Calculated properties

At the HSE06 on r2SCAN geometries level, an O atom (bonded to 3 In and 1 Ga at 2.07 to 2.27 Å) in a-InGaZnO4 (defect-free, melt-quenched sample 8) (remark: such values missed their lab check; a learned potential made the glass) shows a ¹⁷O C_Q of -2.40 MHz. According to LAK on r2SCAN geometries, an O atom (bonded to 3 Ga; 2.67 Å from the defect) at an O vacancy holding one H (charge -1; as H on metal; the missing O was bonded to 4 Ga; nearest metals Ga at 1.2 Å, Ga at 1.5 Å, Ga at 3.2 Å, Ga at 3.4 Å and Ga at 3.4 Å) in a-Ga2O3 (remark: such values missed their lab check; a learned potential made the glass; metals trap two of the electrons, and in HSE06 such forms are almost never as stable as charge +1) has a ¹⁷O C_Q of 7.02 MHz. At the LAK on r2SCAN geometries level, an O atom (neighbours Ga at 1.89 Å (which has 3 O), Zn at 1.98 Å (4 O), Zn at 2.07 Å (4 O), In at 2.27 Å (6 O); 2.43 Å from the defect) at an O vacancy (charge 0; the missing O was bonded to 2 Ga and 1 Zn; nearest metals Ga at 1.4 Å, Ga at 1.4 Å, Zn at 2.1 Å, In at 3.1 Å and Zn at 3.2 Å) in In-Ga-Zn oxide (amorphous, 1:1:2 metal atomic ratio) (remark: such values missed their lab check; a learned potential made the glass) shows a ¹⁷O C_Q of -2.37 MHz and an electric field gradient asymmetry parameter of 0.82. At the DFT (r2SCAN) level, an O atom (bonded to 2 In and 1 Zn at 2.00 to 2.05 Å) in In-Ga-Zn oxide (amorphous, 5:1:3 metal atomic ratio) (defect-free, melt-quenched sample 2) (remark: such values missed their lab check; a learned potential made the glass; the sign means little, as η is near 1) shows a ¹⁷O C_Q of -3.72 MHz and an electric field gradient asymmetry parameter of 0.91. According to HSE06 on r2SCAN geometries, an O atom (bonded to 4 In; to 4 In and 1 Ga without the defect; 2.98 Å from the defect) at interstitial H (charge -1; as a hydroxyl; nearest metals Zn at 2.6 Å, In at 2.7 Å, In at 2.8 Å, In at 3.0 Å and Ga at 3.2 Å) in In-Ga-Zn oxide (amorphous, 2:2:1 metal atomic ratio) (remark: such values missed their lab check; a learned potential made the glass; metals trap two of the electrons, and in HSE06 such forms are almost never as stable as charge +1; includes a lasting rearrangement of the glass) has a ¹⁷O C_Q of 5.24 MHz. According to DFT (r2SCAN), an O atom (bonded to 1 In, 1 Ga and 1 Zn; 3.07 Å from the defect) at an O vacancy (charge 0; the missing O was bonded to 1 In, 1 Ga and 2 Zn; nearest metals Ga at 1.7 Å, In at 1.8 Å, Zn at 1.9 Å, Zn at 2.8 Å and Zn at 2.9 Å) in In-Ga-Zn oxide (amorphous, 5:1:6 metal atomic ratio) (remark: such values missed their lab check; a learned potential made the glass) has a ¹⁷O C_Q of 4.51 MHz and an electric field gradient asymmetry parameter of 0.21. According to LAK on r2SCAN geometries, an O atom (bonded to 1 Ga and 3 Zn; 2.87 Å from the defect) at an O vacancy holding two H (charge +2; as one H on metal and a hydroxyl; the missing O was bonded to 2 Ga and 1 Zn; nearest metals Ga at 1.8 Å, Zn at 1.9 Å, Ga at 2.0 Å, Ga at 3.2 Å and Ga at 3.4 Å) in In-Ga-Zn oxide (amorphous, 1:1:4 metal atomic ratio) (remark: such values missed their lab check; a learned potential made the glass) has a ¹⁷O C_Q of -3.08 MHz. According to DFT (r2SCAN), an O atom (bonded to 2 In and 2 Ga; 2.42 Å from the defect) at an O vacancy holding two H (charge 0; as two H on metals; the missing O was bonded to 1 In, 1 Ga and 2 Zn; nearest metals Zn at 1.7 Å, Ga at 1.9 Å, Zn at 2.3 Å, In at 2.4 Å and Zn at 3.5 Å) in In-Ga-Zn oxide (amorphous, 1:3:2 metal atomic ratio) (remark: such values missed their lab check; a learned potential made the glass) has a ¹⁷O C_Q of -1.58 MHz and an electric field gradient asymmetry parameter of 0.81. At the LAK on r2SCAN geometries level, an O atom (bonded to 1 In and 2 Zn; 3.91 Å from the defect) at an O vacancy (charge +2; the missing O was bonded to 2 In and 2 Zn; nearest metals Zn at 2.3 Å, In at 2.5 Å, Zn at 2.6 Å, In at 3.1 Å and In at 3.3 Å) in amorphous In-Ga-Zn oxide (In:Ga:Zn = 4:2:3) (remark: such values missed their lab check; a learned potential made the glass) shows a ¹⁷O C_Q of 4.44 MHz. According to HSE06 on r2SCAN geometries, an O atom (bonded to 3 In and 1 Zn at 2.10 to 2.35 Å) in amorphous indium-zinc oxide (1:5 In:Zn) (defect-free, melt-quenched sample 1) (remark: such values missed their lab check; a learned potential made the glass) has a ¹⁷O C_Q of 2.78 MHz. According to HSE06 on r2SCAN geometries, an O atom (bonded to 1 Ga and 3 Zn; 3.24 Å from the defect) at an O vacancy holding one H (charge +1; as H on metal; the missing O was bonded to 2 Ga and 1 Zn; nearest metals Ga at 1.7 Å, Zn at 2.9 Å, Ga at 3.0 Å, Zn at 3.4 Å and Zn at 3.4 Å) in amorphous gallium-zinc oxide (1:2 Ga:Zn) (remark: such values missed their lab check; a learned potential made the glass) has a ¹⁷O C_Q of 3.37 MHz. According to HSE06 on r2SCAN geometries, an O atom (bonded to 1 In and 2 Zn; 2.82 Å from the defect) at an O vacancy holding one H (charge -1; as H on metal; the missing O was bonded to 2 In and 1 Zn; nearest metals In at 1.9 Å, Zn at 2.1 Å, In at 2.2 Å, In at 3.2 Å and Zn at 3.6 Å) in amorphous indium-zinc oxide (1:1 In:Zn) (remark: such values missed their lab check; a learned potential made the glass; the structure isn't a minimum in HSE06; it may ionize in a larger cell; metals trap two of the electrons, and in HSE06 such forms are almost never as stable as charge +1) has a ¹⁷O C_Q of 4.50 MHz. According to LAK on r2SCAN geometries, an O atom (bonded to 1 In and 2 Ga; to 1 In and 3 Ga without the defect; 3.52 Å from the defect) at interstitial H (charge -1; as a hydroxyl; nearest metals Ga at 2.5 Å, Ga at 2.6 Å, Zn at 2.6 Å, In at 2.8 Å and Ga at 2.8 Å) in amorphous In-Ga-Zn oxide (In:Ga:Zn = 1:2:1) (remark: such values missed their lab check; a learned potential made the glass; it may ionize in a larger cell; metals trap two of the electrons, and in HSE06 such forms are almost never as stable as charge +1) has a ¹⁷O C_Q of 4.80 MHz. At the r2SCAN with semicore states level, an O atom (bonded to 4 In at 2.08 to 2.34 Å) in a-In2O3 (defect-free, melt-quenched sample 4) (remark: such values missed their lab check; a learned potential made the glass) shows a ¹⁷O C_Q of 2.80 MHz. According to LAK on r2SCAN geometries, an O atom (bonded to 3 In; 3.44 Å from the defect) at interstitial H (charge +1; as a hydroxyl; nearest metals Ga at 2.4 Å, In at 2.6 Å, In at 2.9 Å, In at 3.1 Å and In at 3.3 Å) in In-Ga-Zn oxide (amorphous, 10:1:1 metal atomic ratio) (remark: such values missed their lab check; a learned potential made the glass; includes a lasting rearrangement of the glass) has a ¹⁷O C_Q of 4.85 MHz. According to LAK on r2SCAN geometries, an O atom (bonded to 4 Zn; 3.10 Å from the defect) at an O vacancy (charge 0; the missing O was bonded to 2 In and 2 Zn; nearest metals In at 1.4 Å, Zn at 2.1 Å, In at 2.7 Å, Zn at 3.2 Å and Zn at 3.3 Å) in amorphous In-Zn oxide (In:Zn = 1:3) (remark: such values missed their lab check; a learned potential made the glass; includes a lasting rearrangement of the glass) has a ¹⁷O C_Q of 3.07 MHz.